First-principles data

According to rev-vdW-DF2, 1T-ZrTe2 (space group P-3m1) has a theoretical density of 6.43 g/cm3, an energy relative to competing phases of -52 meV/atom and a DOS at E_F of 0.33 per eV per atom. Experimentally, it has a density of 6.38 g/cm³. At the r²SCAN level, V12Ag5O32 (space group Cm) shows a theoretical density of 4.47 g/cm3, an energy relative to competing phases of 1 meV/atom, an atomization energy per atom of 5.48 eV atom⁻¹ and a DOS at E_F of 0.06 per eV per atom. According to r²SCAN, AlRbO2 (space group Fd-3m) has a theoretical density of 3.71 g/cm3, an energy relative to competing phases of 22 meV/atom and an atomization energy per atom of 5.27 eV atom⁻¹. At the r²SCAN level, Tl2YBa (space group Amm2) (non-spin-polarized) shows a theoretical density of 7.50 g/cm3 and a DOS at E_F of 0.647 per eV per atom.